First-principles data

formula; symmetry; system; theory; formation energy per atom [eV atom⁻¹]
Ba7SnTa16O48; P-31m; -; r2SCANh; -3.2
BaSnS3; Pnma; -; HSE06+D3; -1.4
Pb16O15Se; Cm, #8; -; r2SCAN+rVV10; -1.2
Li2Mn2Si2O7; Ama2, #40; -; r2SCAN+U; -2.6
KLaTiO4; P4/nmm, #129; -; r2SCAN+rVV10; -3.3
Ni6GeSi; P4/mmm, #123; -; r2SCAN; -0.3
Rb4SnO4; P-1, #2; -; HSE06; -1.4
Ta8Pd40Au16N; P4mm, #99; no spin; r2SCAN; -0.3
Ca7CoNb8F48; P-1, #2; -; r2SCAN; -3.5
B32PN31; Imm2, #44; -; HSE06+D3; -1.3
Be35FeSe36; P1, #1; -; r2SCAN; -0.8
CuZnGaSe3; C222_1, #20; -; r2SCAN+rVV10; -0.6